Simulation summary

Ca$_4$Ir$_7$Ge$_6$ (calcium iridium germanide) (space group Im$\bar{3}$m)
functional: DFT (r2SCAN)
calculated density: 11.11 g/cm^3
energy above the lowest-energy combination of other phases: 62 meV atom⁻¹
crystal binding energy relative to isolated atoms: 5.45 eV atom⁻¹
density of states at the Fermi level: 0.43 per eV per atom

FeAu(CN)$_3$ (space group P$\bar{1}$)
functional: DFT (r2SCAN)
maximum local magnetic moment: 3.23 μB
μ_0M_s: 0.00 T

Na4AuB3O6 (space group Im-3m)
functional: DFT (PBE)
calculated density: 2.61 g/cm^3
energy above the lowest-energy combination of other phases: 506 meV atom⁻¹
crystal binding energy relative to isolated atoms: 4.68 eV atom⁻¹

CsAuHg intermetallic (space group Imm2)
functional: DFT (r2SCAN)
ΔE$_f$: -0.3 eV atom⁻¹

MgSO3·5H2O (space group P1)
functional: r2SCAN+rVV10
ΔE$_f$: -1.3 eV atom⁻¹

CuVF$_6$ (copper vanadium fluoride) (space group P2$_1$/c)
functional: r2SCAN+U
calculated density: 3.85 g/cm^3
energy above the lowest-energy combination of other phases: 56 meV atom⁻¹

Fe$_9$Co$_3$Ni$_4$ intermetallic (space group Pm$\bar{3}$m)
functional: DFT (r2SCAN)
mean atomic volume: 11 Å³/atom

YCo2B6 (space group Immm)
functional: DFT (PBE)
mean atomic volume: 9 Å³/atom

Ni$_2$GaOF$_5$ (space group I4$_1$md)
functional: DFT (r2SCAN)
mean atomic volume: 11 Å³/atom

PbLu$_2$F$_8$ (lead lutetium fluoride) (space group P2$_1$/m)
functional: hybrid DFT (HSE06)
theoretical E$_g$^dir: 7.25 eV
theoretical fundamental gap including spin–orbit effects: 6.59 eV
calculated density: 7.94 g/cm^3
energy above the lowest-energy combination of other phases: 5 meV atom⁻¹

Ba2PI (space group R-3m)
functional: HSEsol
ΔE$_f$: -1.6 eV atom⁻¹

simple cubic Sb
functional: r2SCAN+rVV10
net magnetic moment μ: 0.0 μB/atom

AuPSe (space group R$\bar{3}$)
functional: DFT (r2SCAN)
calculated density: 6.72 g/cm^3
energy above the lowest-energy combination of other phases: 24 meV atom⁻¹
crystal binding energy relative to isolated atoms: 3.23 eV atom⁻¹

Sr$_2$GeTcO$_6$ (space group P2$_1$/c)
functional: DFT (r2SCAN)
net magnetic moment μ: 0.0 μB/atom

RbSeBr$_3$ (space group P2$_1$/m)
functional: r2SCAN+rVV10
ΔE$_f$: -0.9 eV atom⁻¹

U8C7As4 (space group P2/m), temperature: 1200
functional: PET-OMat, by classical dynamics at 300 K
α$_L$(300 K) from MD with a universal MLIP: 9.7 ppm/°C

RaCu$_2$S$_2$ (radium copper sulfide) (space group Fmmm)
functional: DFT (r2SCAN)
mean atomic volume: 23 Å³/atom

SbAsTeSe2 (space group R3m)
functional: HSE06+D3
net magnetic moment μ: 0.0 μB/atom

NbFeCo$_2$ intermetallic (space group Fm$\bar{3}$m)
functional: DFT (r2SCAN)
mean atomic volume: 13 Å³/atom

Co(BF$_4$)F (space group C2/c)
functional: r2SCAN+U
ΔE$_f$: -2.8 eV atom⁻¹

MgHf$_2$O$_5$ (magnesium hafnium oxide) (space group Imm2)
functional: hybrid DFT (HSE06)
theoretical band gap E$_g$: 5.4 eV

BiAlO$_3$ (bismuth aluminum oxide) (space group R$\bar{3}$)
functional: r2SCAN+rVV10
ΔE$_f$: -2.3 eV atom⁻¹

LaNiPdP$_2$ (lanthanum nickel palladium phosphide) (space group I$\bar{4}$m2), NM calculation
functional: DFT (r2SCAN)
calculated density: 7.35 g/cm^3
crystal binding energy relative to isolated atoms: 4.91 eV atom⁻¹
density of states at the Fermi level: 0.35 per eV per atom

Mn$_9$O$_8$Cl$_2$ (space group P$\bar{4}$m2)
functional: r2SCAN+U
mean atomic volume: 15 Å³/atom

RbBiCo$_2$O$_6$ (rubidium bismuth cobalt oxide) (space group C2/m)
functional: r2SCAN+rVV10
ΔE$_f$: -1.3 eV atom⁻¹

orthorhombic Bi$_2$Se$_3$
functional: r2SCAN+rVV10
net magnetic moment μ: 0.0 μB/atom

K$_2$SrSn$_4$ intermetallic (space group Cmcm)
functional: DFT (r2SCAN)
net magnetic moment μ: 0.0 μB/atom

LiBaAl2Si2 (space group P-3m1)
functional: DFT (r2SCAN)
mean atomic volume: 21 Å³/atom

VReTcP (vanadium rhenium technetium phosphide) (space group I$\bar{4}$)
functional: PBEsol, at 300 K with vibrations
atomic volume at 300 K with phonon contributions (PBEsol): 13.20 Å³/atom

AgPb$_2$BS$_4$ (space group I$\bar{4}$2m)
functional: r2SCAN+rVV10
calculated density: 6.68 g/cm^3
energy above the lowest-energy combination of other phases: 132 meV atom⁻¹
crystal binding energy relative to isolated atoms: 3.90 eV atom⁻¹

Y$_2$NiGe$_2$ (yttrium nickel germanide) (space group C2/m)
functional: DFT (r2SCAN)
calculated density: 6.43 g/cm^3
energy above the lowest-energy combination of other phases: 10 meV atom⁻¹
crystal binding energy relative to isolated atoms: 5.02 eV atom⁻¹
density of states at the Fermi level: 0.49 per eV per atom

cubic CsPbBr3 (space group Pm-3m)
functional: an optimally tuned hybrid (PBE-based, with a spin-orbit correction)
theoretical difference between the minimum direct gap and the fundamental gap with the optimally tuned hybrid functional: 0.00 eV